Calculated properties

bond-breaking step IrF6* → IrF5* + fluorine adatom on iridium (211) with a preadsorbed CH3 density of 6.4 nm⁻², 1.09 nm² of surface per periodic cell by harmonic transition-state theory on rev-vdW-DF2 (remark: this method missed its lab check on clean surfaces' barriers; may be too fast, as any rise to the separated fragments isn't counted) → log10 of the forward rate constant in s⁻¹ (200 °C) 9.5, log10 of the forward rate constant in s⁻¹ (300 °C) 10.1, log10 of the forward rate constant in s⁻¹ (400 °C) 10.5, log10 of the reaction probability per collision from the gas (300 °C, if the layer doesn't block it) 0.0
clean Si(100)-p(2×2) with buckled dimers, band of the Si-N stretch of N bonded to two C and Si (mixed with the N-C stretch of CH3 bonded to N; one mode per cell) at the reacting site after the step Hf(NEtMe)4 → Hf(NEtMe)3* + NEtMe*, cell covering 1.2 square nanometres by r²SCAN+rVV10 (remark: not checked against measurements; the product may have lower forms) → infrared intensity (per cell, field normal to the surface) 3.1 km/mol
HCN/Rh(100) by detailed balance with unit sticking on r²SCAN+rVV10//rev-vdW-DF2 (remark: the same calculation in rev-vdW-DF2 missed its lab check on binding energies) → log10 of the desorption rate constant in s⁻¹ (200 °C) -8.9, log10 of the desorption rate constant in s⁻¹ (300 °C) -4.4, log10 of the desorption rate constant in s⁻¹ (400 °C) -1.2
the reaction SiI2OCH(CH3)2* → SiIOCH(CH3)2* + I* on Si/Ti-terminated Ti5Si3(0001) by rev-vdW-DF2 (remark: the program warned about an electronic state; the barrier may be far too high, as the path may not begin at the reactant's lowest pose) → Si-I distance in the transition state (breaking bond) 3.10 Å, magnitude of the transition state's imaginary frequency (rigid slab) 22 cm-1, net Bader charge on the adsorbate in the transition state -0.95 e, zero-point correction to the forward barrier -0.02 eV
wurtzite AlN with Ca on 16.7% of the cation sites and Si on 16.7% of the cation sites, (0001) film at -1% biaxial strain, one quasi-random Al32Ca8Si8N48 cell, lowest unconstrained path found for polarization reversal in 48 formula units by DFT-LDA (remark: not checked against measurements) → switching barrier 70.0 meV per formula unit
O vacancy adjacent to the Si(001)/SiO2 interface in model 3, 5.7 Å into the amorphous SiO2 from interface 1, total charge 0, reaction: Si-Si + a free H atom → Si• + H-Si, or a bridge of H by hybrid DFT (HSE06) (remark: one path at one site in one model; not checked against measurements) → energy of the initial state relative to the neutral site alone and a free H atom 0.03 eV, energy of the transition state relative to the neutral site alone and a free H atom 0.06 eV, energy of the final state relative to the neutral site alone and a free H atom -1.80 eV
interstitial oxygen impurity just beneath the (111) face of palladium, 6 O* per cell, areal density 10.1 nm⁻², weakest-binding one moved to its minimum-energy site 2.15–4.3 Å under the surface, other O* staying adsorbed by r²SCAN+rVV10 on rescaled rev-vdW-DF2 geometries (remark: the same calculation in rev-vdW-DF2 missed its lab check on pure metals) → energy relative to O on the surface 0.64 eV
tetragonal (P42/nmc) ZrO2 co-doped with 9.38 at.% Ga and 9.38 at.% V (cation basis), stress-free, Zr26Ga3V3O64 SQS supercell, one configuration by DFT-LDA (remark: the same calculation in r2SCAN+rVV10 missed its lab check; the tetragonal cell is distorted, and is tetragonal only on average; functionals disagree widely) → mean static permittivity (at fixed strain) 50.9, lowest principal static permittivity (at fixed strain) 20.8, middle principal static permittivity (at fixed strain) 38.5, highest principal static permittivity (at fixed strain) 93.6
hydroxylated monoclinic HfO2(-111) with terminal and bridging OH densities of 2.3 and 2.3 nm⁻² respectively, band of the symmetric Hf-O stretch of OH bonded to two Hf (mixed with the bend of OH bonded to two Hf; Hf-O stretch of OH bonded to two Hf; 2 modes per cell) at the reacting site after the step O-H* + HfBr4 → O-HfBr3* + HBr, cell covering 1.3 square nanometres by r²SCAN+rVV10 (remark: such values missed their lab check in r2SCAN+rVV10; the product may have lower forms; less sure, as it couples to atoms that were held) → harmonic wavenumber of the band's lowest mode 487 cm-1, harmonic wavenumber of the band's highest mode 491 cm-1
Mo3Al (Pm-3n), B migration by the interstitial mechanism, under 1 bar each of B2H6 and H2, as if the solution stayed dilute and no compound formed by r²SCAN+rVV10 + harmonic transition-state theory on rescaled r²SCAN geometries and vibrations (remark: not checked against measurements) → log10 of the permeability in atoms/(m s) (100 °C) -12.0, log10 of the permeability in atoms/(m s) (400 °C) 5.7, log10 of the permeability in atoms/(m s) (800 °C) 14.0
wurtzite GaN (P6_3mc), S–Cd complex (S_N–Cd_Ga), charge +1, spin 1/2, about C1 symmetry, nucleus: Ga with 4 N at 1.92 to 1.96 Å, 5.21 Å from the atom with the most spin by PBEsol on HSE06 geometries → quadrupole coupling eQVzz/h of ⁶⁹Ga -7.34 MHz, net spin on the atom (in its Voronoi cell) 0.003 electrons
InGaZnO4 in the amorphous state, Zn atom (neighbours O at 1.94, 1.98, 2.14 and 2.19 Å; nearest metal Ga at 2.70 Å; 6.2 Å from the defect) at an O vacancy holding one H (charge 0; as H on metal; the missing O was bonded to 1 In, 2 Ga and 1 Zn; nearest metals Ga at 1.8 Å, Zn at 2.1 Å, In at 2.3 Å, Ga at 2.4 Å and In at 3.3 Å) by HSE06 on r²SCAN geometries (remark: not checked against measurements; a learned potential made the glass; it may ionize in a larger cell; the isotropic part lacks core polarization; this form is never the stable one in HSE06) → isotropic ⁶⁷Zn hyperfine coupling 149 MHz, principal ⁶⁷Zn hyperfine value (smallest in size) 141 MHz, principal ⁶⁷Zn hyperfine value (middle in size) 143 MHz, principal ⁶⁷Zn hyperfine value (largest in size) 162 MHz
Co(CO)3(NO) adsorbed on Co/Si-terminated CoSi(100) precovered with 12.8 H per nm², 1.17 nm² cell by r²SCAN+rVV10//rev-vdW-DF2 (remark: the same calculation in rev-vdW-DF2 missed its lab check on clean surfaces; the layer rearranges into a higher form than its reference, and a lower one may exist; an adsorbed state may be short-lived; it may split as it lands; the slab's lower magnetic state isn't used) → adsorption energy (negative if bound) -1.11 eV
amorphous In-Ga-Zn oxide (In:Ga:Zn = 3:2:1), In atom (with a share of the trapped electrons; neighbours O at 2.15, 2.25, 2.37 and 2.55 Å; nearest metal In at 3.16 Å; 2.63 Å from the defect) at interstitial H (charge -1; as a hydroxyl; nearest metals In at 2.6 Å, Ga at 2.6 Å, In at 2.6 Å, In at 2.6 Å and Ga at 2.9 Å) by LAK ΔSCF on r²SCAN geometries (remark: not checked against measurements; a learned potential made the glass; it may ionize in a larger cell; metals trap two of the electrons, and in HSE06 such forms are almost never as stable as charge +1; without the cell's charged background, about 0.2 eV higher per unit of positive charge) → core-level In 3d binding-energy shift (relative to its element's mean in the defect-free film) -0.70 eV
tetragonal SnO, Y–Y complex (Y_Sn–Y_Sn), charge 0, atom: Y with 5 O at 2.10 to 2.26 Å, part of the defect by HSE06 ΔSCF on r²SCAN geometries (remark: such values missed their lab check, which had only other elements) → core-level Y 3d binding-energy shift (relative to Y on Sn's site at charge +1) -0.96 eV
Cl-adsorbed Au(111) (θ = 6.9 Cl/nm², initially adsorbate-free surface), simulation cell with a 0.87 nm² cross-section parallel to the surface by RPBE//r²SCAN+rVV10 (remark: a rebuilt layer, which a real surface needn't reach; r2SCAN+rVV10 missed its lab check on level shifts) → work function 5.89 eV, change in work function from the unmodified surface 0.90 eV